According to HSE06 on r²SCAN geometries, a Ga atom (bonded to 4 O; 2.58 Å from the defect) at interstitial H (charge -1; as a hydroxyl; nearest metals Ga at 2.3 Å, In at 2.4 Å, Ga at 2.6 Å, In at 2.6 Å and In at 3.4 Å) in amorphous indium-gallium oxide (3:1 In:Ga) (remark: such values missed their lab check; a learned potential made the glass; it may ionize in a larger cell; metals trap two of the electrons, and in HSE06 such forms are almost never as stable as charge +1) has a ⁷¹Ga NMR quadrupolar coupling parameter C_Q of -16.3 MHz.

According to r²SCAN+rVV10, a surface O atom (bonded to H and Zn, and to Si of the adsorbate; donating an H bond to O; 0.6 Å above the adsorbate-free surface's top heavy atom) beside intact adsorbed SiF4 on hydroxylated wurtzite ZnO(0001), with 5.6 bridging OH per nm² (coverage 0.92 per nm²) (remark: the slab has an unscreened polarization field; a bond of the surface opens) has a bond distance R(O–H) of 0.99 Å, a bond distance R(O–Zn) of 2.05 Å, a bond length between surface O and adsorbate Si of 1.70 Å and a length of the hydrogen bond donated to oxygen, measured between H and the acceptor of 1.72 Å.

According to r²SCAN-D4//ωB97X-D3(BJ), the gas-phase protolysis YCl3 + HI → YCl2I + HCl (remark: the same calculation in ωB97M-V missed its lab check on transition metals' reaction enthalpies) has a ΔH of reaction at 298 K of 9.3 kJ/mol.

At the PBEsol on r²SCAN geometries level, the recoil ejection of F from the surface of initially bare Mo(100), then modified (added F: 20.2 per nm²) (kick along the outward normal to the F atom, which has 1 F-Mo bond to the surface and is outermost, 0.79 nm² cell at 0 K) (remark: the same calculation in r2SCAN missed its lab check on differences between elements' cohesive energies; may be of another electronic state than r2SCAN's; not converged with the k-mesh) shows an energy cost of removing a neutral fluorine atom with all atomic positions fixed of 6.21 eV.

At the r2SCAN level, an O atom (neighbours In at 2.06 Å (which has 5 O), In at 2.18 Å (6 O), In at 2.19 Å (5 O), In at 2.25 Å (5 O); 2.39 Å from the defect) at an O vacancy holding two H (charge 0; as two H on metals; the missing O was bonded to 4 In; nearest metals In at 1.9 Å, In at 2.1 Å, In at 2.4 Å, In at 2.6 Å and In at 3.4 Å) in amorphous indium-zinc oxide (2:1 In:Zn) (remark: not checked against measurements; a learned potential made the glass; with the core hole its sign may differ) shows an initial-state chemical shift of the O 1s binding energy from its mean in the defect-free film of 0.39 eV and an initial-state O 1s core-level shift (CLS) from the same atom's binding energy in the pristine structure of 0.41 eV.

At the r2SCAN level, Mg on In's site next to N on P's site in zinc-blende InP [F-43m] (in its lowest form at each charge) shows a ΔV_rel (q = -1, EF = EV) of -29.8 Å³, a relaxation volume in charge state -1 with the Fermi level at the conduction band minimum of -43.5 Å³, a ∂E^f/∂ε_biax, (001) plane, tensile ε > 0, q = -1, EF = VBM of 115 meV/%, a dE_f/dε for uniaxial stress ∥ [110] (ε > 0 in tension, q = -1, EF = E_VBM, min. over orientations) of 56 meV/% and a max. dE_f/dε over orientations (uniaxial stress ∥ [110], tensile ε > 0, q = -1, EF = E_VBM) of 59 meV/%.

At the harmonic transition-state theory on rev-vdW-DF2 level, the reaction Rh(cyclo[CH2CHCHCHCHCH])* → Rh* + cyclo[CH2CHCHCHCHCH]* on Rh(100) (remark: this method missed its lab check on barriers; a bond is so stretched that an adsorbate may be little more than its pieces) shows a log10(k1/s⁻¹), forward step, T = 200 °C of 9.4, a log10(k1/s⁻¹), forward step, T = 300 °C of 10.0 and a log10(k1/s⁻¹), forward step, T = 400 °C of 10.4.

According to HSE06, a niobium-on-hafnium substitution paired with a fluorine-on-oxygen substitution (NbHf–FO) in baddeleyite-type hafnium(IV) oxide (ground-state configuration in each charge state) (remark: the pair may not be bound; not checked against measurements) has a lowest eigenvalue of the elastic dipole tensor in charge state +2, with the Fermi level at the VBM (positive for lattice expansion) of -10.3 eV, an intermediate principal value of the force dipole tensor (elastic dipole, positive for dilation of the crystal) in the +2 charge state, EF at the valence band top of -0.5 eV and a maximum eigenvalue of the elastic dipole tensor Pij for q = +2 and EF = E_VBM (positive = expansive) of 1.8 eV.

According to PBEsol ΔSCF on r²SCAN+rVV10 geometries, a C atom (in a molecule with no bond to the surface; bonded to 3 H and C) of intact adsorbed BuOH on α-cristobalite SiO2(101) with 2.4 OSiMe3 and 2.4 OH per nm² (coverage 0.61 per nm²) (remark: its lab check passed, but had no case like this; one of several forms of this termination) has a BE(C 1s) relative to E_vac of the surface prior to adsorption (single-line experimental calibration) of 289.65 eV.

At the HSE06 ΔSCF on r²SCAN+rVV10 geometries level, a surface Y atom (bonded to 6 O, and to S of the adsorbate; 1.5 Å below the adsorbate-free surface's top heavy atom) beside reacted EtSH (split into C2H5S (on Y) and H (on O)) on surface-hydroxylated bixbyite-structured Y2O3(111) bearing 3.1 bridge-bonded OH per nm² (areal coverage of 0.52 per square nanometer) (remark: its lab check passed, but had no case like this; other products may be lower; less sure for a transition metal in a compound) shows an EB(Y 3d5/2) − EB(substrate Y 3d5/2) of 0.65 eV.

According to r2SCAN, cation-deficient wurtzite Zn0.67Mg0.33O with 6.25% of cation sites vacant to compensate Sc on 12.5% of cation sites (fully relaxed Zn23Mg16Sc6O48 supercell, one special quasi-random structure) (remark: not checked against measurements; functionals disagree widely) has an electromechanical coupling coefficient k_t² of 32.0 %.

According to r²SCAN+rVV10, a shorted capacitor of polar (Pca21) HfO2 (001) between Ti-ended TiN(111) electrodes (8 cation planes thick, rock-salt TiN strained to fit the film, abrupt single-domain model, polarization counted from cubic fluorite, with 1 O removed for each outermost cation at its top interface, polarized away from the top interface) (remark: not checked against measurements) has a Pz(mid-film structure) − Pz(cubic fluorite) at zero field of 53.4 μC/cm², an electric flux density D at mid-thickness of the film of 53.2 μC/cm², a relative change in out-of-plane lattice spacing from bulk to film center at the same in-plane lattice of -0.1 % and an average out-of-plane polar displacement of cations relative to anions in the bulk of 0.29 Å.

At the PBE0-D3(BJ)//ωB97X-D3(BJ) level, the gas-phase dissociative ionization e⁻ + SeCl(NHtBu) → Se(NHtBu) + Cl⁺ + 2 e⁻ (remark: not checked against measurements) shows a thermodynamic threshold energy at 0 K of 15.56 eV.

According to r2SCAN, one impact of a neutral 5 eV F atom on single free layer of graphene (incident along the normal, aimed at a point 0.1 Å from the highest C atom, on a line that passes 0.10 Å from C at the top and 1.36 Å from C at the top, slab at 0 K, at the moment of the greatest force on the projectile) (remark: not checked against measurements; one trajectory, not a mean) has a potential energy with respect to the substrate at rest and the projectile at infinite separation of 3.11 eV.

At the r²SCAN on HSE06 geometries level, interstitial zinc (Zn_i) in diamond-cubic germanium (at the measured lattice, charge +1, spin 1/2, about Td symmetry, nucleus: Ge with 4 Ge at 2.45 to 2.51 Å and 1 Zn at 2.57 Å, 2.57 Å from the atom with the most spin, mean of 4 alike) (remark: probably depends on the cell's size) shows a spin-up minus spin-down electron count in the atom's Voronoi cell of 0.017 electrons.

At the r²SCAN+rVV10//rev-vdW-DF2 level, PF3 surface species on a Mo5Si3(110) slab with silicon termination (remark: the same calculation in rev-vdW-DF2 missed its lab check) shows an E_ads (negative if bound) of -1.50 eV and a formation energy (gas-phase references: HF, PH3, H2) of -2.90 eV.

According to LDA, AbbA–CaaC–AccA–CaaC-stacked 4L GaS (stacking notation starts at the bottom, capitals mark anions) (remark: not checked against measurements) has a VBM relative to the vacuum level above of -5.822 eV and a conduction band edge with respect to the vacuum level above the slab of -4.209 eV.

At the HSE06 level, interstitial sodium paired with substitutional gold (Na_i–Au_Si) in c-elemental silicon (μ_tot(q = 0) = 0 μB, μ_tot(q = -1) = 1 μB, q = 0 in a metastable atomic configuration) (remark: the spin is unsure; a lower electronic state was found; the carrier changes its orbital on the way; such barriers missed their lab check, and real ones can be far lower) shows a ΔEb for electron capture, q = 0 (classical, from potential energy curves along the configuration coordinate) of 0.38 eV and a nonradiative electron capture barrier in the Marcus approximation, charge state 0 before capture of 0.11 eV.

At the r2SCAN level, elemental ruthenium [Fm-3m] (under (111)[-1-12] shear, all other stress components relaxed) (remark: past the first instability in r2SCAN) shows a strain along the plane normal under 28% shear of 4.4 %.

At the r²SCAN with HSE06 band edges level, a chromium-on-cerium substitution (CrCe) in ceria (ceric oxide) (remark: a charge may not be stable; such peaks were too low in GaN; this method missed its lab check on levels) shows an Eem (radiative h⁺ capture, initial charge 0) of 0.87 eV.

According to r2SCAN, an O atom (bonded to 3 Ga; 3.33 Å from the defect) at an O vacancy (charge +2; the missing O was bonded to 1 In and 2 Ga; nearest metals Ga at 2.6 Å, In at 2.6 Å, Ga at 2.8 Å, Ga at 3.0 Å and Ga at 3.2 Å) in amorphous In-Ga-Zn-O (In:Ga:Zn = 1:4:1) (remark: such values missed their lab check; a learned potential made the glass) has an oxygen-17 quadrupolar coupling C_Q of 4.25 MHz and an asymmetry parameter of the nuclear quadrupole interaction of 0.74.

According to DD-r²SCAN, an osmium-on-magnesium substitution (OsMg) in rock-salt magnesium monoxide (μ_tot(q = +1) = 1 μB, μ_tot(q = 0) = 0 μB) (remark: such values missed their lab check) has a reorganization energy in charge state +1, from the optimized geometry of charge state 0 of 1.23 eV, a dimensionless Huang–Rhys coupling constant S for the defect relaxing in charge state +1 from its charge 0 geometry of 15, a ħΩ (charge +1, +1/0 configuration coordinate) of 80 meV, a reorganization energy in charge state 0, from the optimized geometry of charge state +1 of 1.27 eV, a dimensionless Huang–Rhys coupling constant S for the defect relaxing in charge state 0 from its charge +1 geometry of 16 and a ħΩ (charge 0, +1/0 configuration coordinate) of 78 meV.

At the harmonic transition-state theory on rev-vdW-DF2 level, the reaction Zr(cyclo[CCHCHCHCH])CpCl2* → ZrCpCl2* + cyclo[CCHCHCHCH]* on Si-terminated ZrSi2(021) (axes c < a < b) (remark: this method missed its lab check on barriers; the saddle has no imaginary mode on a rigid slab; the barrier may be too low, as DFT didn't follow the whole path; DFT didn't follow the whole path) shows a log10(k1/s⁻¹), forward step, T = 200 °C of -0.8, a log10(k1/s⁻¹), forward step, T = 300 °C of 1.6, a log10(k1/s⁻¹), forward step, T = 400 °C of 3.4 and a 300 °C reverse rate constant per site at unit coverages, log10(k/s⁻¹) of -2.8.

According to HSE06 (partly with r²SCAN force constants) + T-matrix and Boltzmann transport, a ruthenium-on-indium substitution (RuIn) in bixbyite diindium trioxide (S6-symmetric In site, charge +2, 3 unpaired electrons, free-carrier scattering excluded) (remark: the same calculation in r2SCAN missed its lab check on dopants that give free carriers; the defect's scattering is probably a little low; leaves out scattering by the defect's spin or reorientation; the change in the bonds probably reaches beyond the atoms calculated) has a lattice thermal conductivity (LTC) with 1 × 10^17 defects/cm^3 at T = 300 K of 12.8 W/m-K, a 300 K lattice thermal conductivity at a defect density of 1E18 cm-3 of 12.7 W/m-K, a lattice heat conductivity for 1 × 10¹⁹ defects per cubic centimeter at 300 K of 12.6 W/m-K, a κph (T = 300 K, N_def = 1 × 10²⁰ cm⁻³) of 11.8 W/m-K and a κL at 300 K with 1 × 10²¹ defects/cm³ of 8.55 W/m-K.